Calculated properties

When In substituting for Fe (site 1 of 2) in Rb4K2Fe2O5 (space group Cm) (1 in 4) is calculated with rev-vdW-DF2+U, the total magnetic moment per cell is 5.002 Bohr magnetons and the maximum atom-resolved spin moment is 3.886 Bohr magnetons. We ran HISS on vanadium-site indium in UV2O6 (space group P-31m, trigonal) (1 in every 6 substituted) and found that its total magnetic moment per cell is 10 Bohr magnetons and its maximum atom-resolved spin moment is 1.441 Bohr magnetons. We ran HSE06 on a neutral native carbon interstitial in Hf4Cr2CN5 (space group P-3m1, trigonal) (48-atom simulation cell) (remark: doubtful) and found that its total magnetic moment per cell is 14.25 Bohr magnetons and its maximum atom-resolved spin moment is 2.699 Bohr magnetons. When cobalt-site iridium (site 2 of 2) in FeCo3Al4 (space group P4/mmm, tetragonal) (1 in every 12 substituted) is calculated with PBEsol (remark: doubtful), the total magnetic moment per cell is 1.377 Bohr magnetons. We ran PBEsol on a neutral Sc vacancy in ScGaN2 (space group R-3m) (28-atom cell) (remark: doubtful) and found that its total magnetic moment per cell is 0.269 Bohr magnetons and its maximum atom-resolved spin moment is 0.027 Bohr magnetons. We ran r2SCAN on a neutral palladium monovacancy (site 2 of 2) in Ti4VPd3 (space group P4/mmm, tetragonal) (32-atom simulation cell) (remark: doubtful) and found that its total magnetic moment per cell is 0.000 Bohr magnetons and its maximum atom-resolved spin moment is 0.001 Bohr magnetons. We ran LDA on a neutral Br vacancy (4-fold site) in Na3Tl2Br5 (space group C2/m) (30-atom cell) and found that its total magnetic moment per cell is 0.996 Bohr magnetons and its maximum atom-resolved spin moment is 0.337 Bohr magnetons. When titanium-site gallium (site 2 of 2) in La4Ti3O12 (space group R-3, rhombohedral) (1 in every 6 substituted) is calculated with PBEsol, the total magnetic moment per cell is 0.965 Bohr magnetons and the maximum atom-resolved spin moment is 0.162 Bohr magnetons. We ran r2SCAN on In substituting for Si in V2Si2O7 (space group C2/m) (1 in 6) and found that its total magnetic moment per cell is 11 Bohr magnetons and its maximum atom-resolved spin moment is 1.587 Bohr magnetons. When Pb substituting for Ge (next to 6 Fe and 3 Mn) in MnFeGe (space group P31m) (1 in 9) is calculated with r2SCAN+rVV10 (remark: doubtful), the total magnetic moment per cell is 48.16 Bohr magnetons. We ran BLYP on W substituting for Sn in Cu2HgSnTe4 (space group I-42m) (1 in 4) (remark: doubtful: the moment doesn't fit the electron count, so bands are partly filled on this k-mesh) and found that its total magnetic moment per cell is 0.660 Bohr magnetons and its maximum atom-resolved spin moment is 0.578 Bohr magnetons. We ran r2SCAN on chlorine-site sulfur in Fr2ScAgCl6 (space group I4/mmm, tetragonal) (1 in every 18 substituted) and found that its total magnetic moment per cell is 1 Bohr magnetons and its maximum atom-resolved spin moment is 0.625 Bohr magnetons. When neutral lithium at an interstitial site in Ca6PtO8 (space group Fm-3m, cubic) (30-atom simulation cell) is calculated with WC, the total magnetic moment per cell is 1 Bohr magnetons and the maximum atom-resolved spin moment is 0.365 Bohr magnetons. We ran r2SCAN+rVV10 on nickel-site manganese in 2H-BaNiO3 (1 in every 12 substituted) and found that its total magnetic moment per cell is 3 Bohr magnetons and its maximum atom-resolved spin moment is 2.547 Bohr magnetons. We ran r2SCAN+D3(BJ) on a neutral native phosphorus interstitial in Na3Ba3PBi2 (space group P31m, trigonal) (27-atom simulation cell) and found that its total magnetic moment per cell is 0.976 Bohr magnetons and its maximum atom-resolved spin moment is 0.168 Bohr magnetons. We ran r2SCAN on a neutral indium monovacancy (site 1 of 2) in In3GaN4 (space group P-4m2, tetragonal) (32-atom simulation cell) and found that its total magnetic moment per cell is 3 Bohr magnetons and its maximum atom-resolved spin moment is 0.723 Bohr magnetons.